DFT results

OFR2 run on orthorhombic Ti3W in Amm2 finished: volume per atom = 16.4 Å3/atom
rVV10 run on monoclinic SrBi2O4 in C2/m finished: volume per atom = 18.5 Å3/atom